Computed values

Q: What does r2SCAN, for the best-conducting or the mean polarisation give for tetragonal Ba<sub>8</sub>ZrNb<sub>19</sub>O<sub>36</sub> in P4/mmm, #123?
A: The photon energy at which transitions between bands give an ε2 of 1 for the best-conducting or the mean polarisation is 0.37 eV.

Task: estimate the r2SCAN+rVV10 result for Nd2Sb in I4/mmm.
Answer: density 7.45 g/cm³, energy above competing phases -7 meV/atom and states at Fermi level 0.84 per eV per atom

Q: What does r2SCAN+rVV10 give for Sr2NI in R-3m?
A: The bulk modulus is 48 GPa.

Q: What does DFT (r2SCAN) give for tetragonal CaZr<sub>2</sub>Ir<sub>2</sub>(110) in I4/mmm, #139?
A: The surface energy is 1.24 J/m2.

Q: What does DFT (r2SCAN) give for antiperovskite Co<sub>3</sub>ZnN?
A: The largest atomic moment is 1.18 μB, the magnetisation is 0.81 T, the size of the spin polarisation at Fermi level is 35 % and the lead of parallel spins over the best other order is 42 meV per magnetic atom.

Q: What does HSE06+D3 give for orthorhombic SrHfS<sub>3</sub> in Pnma, #62?
A: The theoretical band gap is 1.28 eV.

Q: What does r2SCAN with the coupling to phonons give for CaRuB in P4/nmm?
A: The Sommerfeld coefficient γ in r2SCAN, with any correction for spin-orbit coupling is 5.70 mJ/(mol K²).

Q: What does HSEsol give for rhombohedral In<sub>2</sub>TeSe in R3m, #160 (remark: without LO-TO splitting)?
A: The top optical phonon is 218 cm-1.

Task: estimate the Meep, on r2SCAN+rVV10 result for hexagonal NdAgHg in P-6m2, #187.
Answer: wire-grid extinction ratio at 365 nm 20.0 dB and wire-grid transmittance at 365 nm 64 %

Q: What does DFT (r2SCAN) give for orthorhombic Nb<sub>5</sub>GaC<sub>2</sub>(103) in Immm, #71?
A: The surface energy is 2.23 J/m2.

Task: estimate the DFT (r2SCAN) result for monoclinic Ag<sub>2</sub>ZnSiO<sub>4</sub>(010) in Pc, #7.
Answer: ionization energy 5.69 eV

Q: What does DFT (r2SCAN) give for the (001) surface of SrTi2As2O in P4/mmm?
A: The surface energy is 0.57 J/m2.

Task: estimate the DFT (r2SCAN) result for Ti2CN in R-3m.
Answer: energy of formation -1.50 eV/atom

Task: estimate the DFT (r2SCAN) result for tetragonal MgAl(101) in P4/mmm, #123.
Answer: work function 3.77 eV

Task: estimate the DFT (r2SCAN) result for tetragonal ScPt<sub>2</sub>(116) in I4<sub>1</sub>/amd, #141.
Answer: work function 4.44 eV

Task: estimate the DFT (r2SCAN) result for the (310) surface of YCo9Si2 in I41/amd.
Answer: surface energy 2.13 J/m2

Task: estimate the DFT (r2SCAN) result for monoclinic Zn<sub>2</sub>TeO<sub>5</sub> in C2/c, #15.
Answer: net moment 0.00 μB/atom

Q: What does DFT (r2SCAN) give for hexagonal LaHf<sub>3</sub>N<sub>4</sub> in P6<sub>3</sub>/mmc, #194?
A: The density is 11.73 g/cm³, the energy above competing phases is 43 meV/atom, the cohesive energy is 7.09 eV/atom and the states at Fermi level is 0.30 per eV per atom.

Task: estimate the r2SCANh result for monoclinic Li<sub>3</sub>La<sub>5</sub>Ti<sub>6</sub>Nb<sub>2</sub>O<sub>26</sub> in P2, #3.
Answer: energy of formation -3.38 eV/atom

Q: What does r2SCAN+rVV10 give for triclinic Ag<sub>4</sub>Hg<sub>3</sub>Sn<sub>2</sub>Se<sub>9</sub> in P1, #1?
A: The volume is 26.9 Å³/atom.

Task: estimate the DFT (r2SCAN) result for tetragonal MgHgS<sub>2</sub> in P-4m2, #115.
Answer: lattice thermal conductivity in its best direction at 300 K by the Boltzmann equation in r2SCAN 3.03 W/(m K)

Task: estimate the DFT (r2SCAN) result for CaCu4P2 in P42/mnm.
Answer: product of λ and the phonons' mean square energy in r2SCAN, with any correction for spin-orbit coupling 81 meV² and logarithmic mean energy of the phonons that couple 19.9 meV

Task: estimate the optB86b-vdW result for tetragonal HfTaSe in P4/nmm, #129.
Answer: volume 19.7 Å³/atom

Task: estimate the optB86b-vdW result for Sn5Te6 in R-3m.
Answer: net moment 0.00 μB/atom

Q: What does r2SCAN+rVV10 give for the (20-1) surface of AgCuGa2Te2Se2 in C2?
A: The surface energy is 0.42 J/m2.

Q: What does Meep, on r2SCAN give for cubic ZnMn<sub>2</sub>Se<sub>4</sub> in Fd-3m, #227?
A: The wire-grid extinction ratio at 193 nm is 23.7 dB and the wire-grid transmittance at 193 nm is 28 %.

Task: estimate the the Boltzmann equation for a metal (on r2SCAN's electron-phonon coupling, with PBEsol's spin-orbit correction) result for rhombohedral BiSc<sub>3</sub>Te<sub>2</sub> in R-3m, #166 (spin-orbit: if heavy).
Answer: phonon-limited resistivity at 300 K in r2SCAN, with any correction for spin-orbit coupling 35.39 μΩ cm, phonon-limited resistivity at 300 K along the best direction 30.38 μΩ cm, ratio of the highest to the lowest resistivity by direction 1.27, mean free path of electrons at 300 K in r2SCAN, with any correction for spin-orbit coupling 7.7 nm, Drude lifetime of the electrons at 300 K in r2SCAN, with any correction for spin-orbit coupling 16.8 fs and resistivity at 300 K of a square wire 8 nm wide in r2SCAN, with any correction for spin-orbit coupling 53.6 μΩ cm

Task: estimate the r2SCAN+U+rVV10, with HSE06's ε∞ result for α-MnMoO<sub>4</sub>.
Answer: highest vibration at Γ, with the longitudinal shift 995 cm⁻¹

Q: What does DFT-PBEsol give for tetragonal CaAg<sub>2</sub>Ge<sub>2</sub> in I4/mmm, #139?
A: The energy of formation is -0.35 eV/atom.

Q: What does DFT (r2SCAN) give for hexagonal Mn<sub>5</sub>Ge<sub>3</sub>(11-22) in P6<sub>3</sub>/mcm, #193?
A: The work function is 4.27 eV.

Task: estimate the DFT (r2SCAN) result for trigonal GeSiTe<sub>3</sub>(0001) in P-31m, #162.
Answer: surface energy 0.05 J/m2

Q: What does hybrid DFT (HSE06) give for orthorhombic AgHgSI in P2<sub>1</sub>2<sub>1</sub>2<sub>1</sub>, #19?
A: The energy of formation is -0.34 eV/atom.